Crystal & Case & Theory & Remark & Ru 3d5/2 XPS binding energy referred to the vacuum level of the surface before adsorption and calibrated to a single measured peak [eV] \\
\hline
Si(100)-(2×1) with the dangling bond of every dimer atom saturated by one Cl & Ru atom (bonded to 4 O) of intact adsorbed RuO4, θ = 0.85 nm⁻² & HSE06 ΔSCF on r2SCAN+rVV10 geometries & its lab check passed, but had no case like this; its calibration, in a metal, may not carry over; at best metastable, as a reacted form is lower; a bond of the surface opens; less sure, as electrons probably drifted into a level that the hole pulls down; functionals disagree widely; less sure for a transition metal in a compound & 290.95 \\